First-principles data

| Formula | System | Method | Remark | Lowest-energy removal cost among the sites examined, any ligands taken off the surface [eV] |
|---|---|---|---|---|
| Si(111), each top Si atom capped by one H, after adsorption of 6.9 H nm⁻² | removal of one surface atom as SiH4(g), 1.15 nm² surface cell | r2SCAN+rVV10 | not checked against measurements; a rebuilt layer, which a real surface needn't reach; an upper bound | 1.34 |
| AlN(10-10), with one OH on each top Al and one H on each top N, after adsorbing 8.6 HCl per nm² | removal of one surface atom as AlCl3(g), 0.93 nm² surface cell | r2SCAN+rVV10 | not checked against measurements; a rebuilt layer, which a real surface needn't reach; an upper bound; the starting surface has a lower form | 2.33 |
| I-adsorbed RuAl(110) (θ = 1.0 I/nm², initially adsorbate-free surface) | removal of one surface atom as Ru(g), 1.00 nm² surface cell | r2SCAN+rVV10 | not checked against measurements; an upper bound; its electronic state is in doubt; r2SCAN+rVV10's magnetism here may be an artefact | 7.46 |
| originally adsorbate-free (111) facet of bixbyite In2O3 after an uptake of 6.8 HBr per nm² | removal of one surface atom as InBr3(g), 1.78 nm² surface cell | r2SCAN+rVV10 | not checked against measurements; a rebuilt layer, which a real surface needn't reach; an upper bound | 2.04 |